Simulation summary

RbAs (P212121)
functional: r2SCAN + SOC
valence spin splitting: 0.00 meV
valence spin splitting coefficient α: 0.21 eV Å
conduction spin splitting: 0.00 meV
conduction spin splitting coefficient α: 0.09 eV Å

K2Tl3AgBr6 (C2/m)
functional: r2SCAN + SOC
valence spin splitting: 0.00 meV
valence spin splitting coefficient α: 0.00 eV Å
conduction spin splitting: 0.00 meV
conduction spin splitting coefficient α: 0.00 eV Å

ordered CuIn₀.₅Ga₀.₅Se₂ (I-42m)
functional: r2SCAN + SOC
valence spin splitting: 8 meV
valence spin splitting coefficient α: 1.0 eV Å
conduction spin splitting: 7 meV
conduction spin splitting coefficient α: 1.1 eV Å

BiAsO₄ (Cmcm)
functional: r2SCAN + SOC
valence spin splitting: 0.00 meV
valence spin splitting coefficient α: 0.00 eV Å
conduction spin splitting: 0.00 meV
conduction spin splitting coefficient α: 0.00 eV Å

LiAg₂IBr₆ (P1)
functional: r2SCAN + SOC
valence spin splitting: 45 meV
conduction spin splitting: 55 meV

KTa₃O₆(TeO₃)₂ (Pbcm)
functional: r2SCAN + SOC
valence spin splitting: 0.00 meV
valence spin splitting coefficient α: 0.00 eV Å
conduction spin splitting: 0.00 meV
conduction spin splitting coefficient α: 0.00 eV Å

KMg₂ReN₄ (Pmn2₁)
functional: r2SCAN + SOC
valence spin splitting: 0.00 meV
conduction spin splitting: 6 meV
conduction spin splitting coefficient α: 0.12 eV Å

Ag₃OF (P2₁/c)
functional: r2SCAN + SOC
valence spin splitting: 0.00 meV
valence spin splitting coefficient α: 0.00 eV Å
conduction spin splitting: 0.00 meV
conduction spin splitting coefficient α: 0.00 eV Å

Sr3Pt2O6 (C2/c)
functional: r2SCAN + SOC
valence spin splitting: 0.00 meV
valence spin splitting coefficient α: 0.00 eV Å
conduction spin splitting: 0.00 meV
conduction spin splitting coefficient α: 0.00 eV Å

SrCu₂F₈ (C2/m)
functional: r2SCAN + SOC
valence spin splitting: 0.00 meV
valence spin splitting coefficient α: 0.00 eV Å
conduction spin splitting: 0.00 meV
conduction spin splitting coefficient α: 0.00 eV Å

RbLi₂H₃ (I4/mmm)
functional: r2SCAN + SOC
valence spin splitting: 0.00 meV
valence spin splitting coefficient α: 0.00 eV Å
conduction spin splitting: 0.00 meV
conduction spin splitting coefficient α: 0.00 eV Å

LaInOSe₂ (Aem2)
functional: r2SCAN + SOC
valence spin splitting: 0.00 meV
conduction spin splitting: 6 meV

Ag₂B₄O₇ (P-1)
functional: r2SCAN + SOC
valence spin splitting: 0.00 meV
valence spin splitting coefficient α: 0.00 eV Å
conduction spin splitting: 0.00 meV
conduction spin splitting coefficient α: 0.00 eV Å

C8H16Cl2N2OPtS (P-1)
functional: r2SCAN + SOC
valence spin splitting: 0.00 meV
valence spin splitting coefficient α: 0.00 eV Å
conduction spin splitting: 0.00 meV
conduction spin splitting coefficient α: 0.00 eV Å

C₂₃H₂₈NO₃P (P1)
functional: r2SCAN + SOC
valence spin splitting: 0.00 meV
conduction spin splitting: 0.00 meV

Ca3Te2Se (P-3m1)
functional: r2SCAN + SOC
valence spin splitting: 0.00 meV
valence spin splitting coefficient α: 0.00 eV Å
conduction spin splitting: 0.00 meV
conduction spin splitting coefficient α: 0.00 eV Å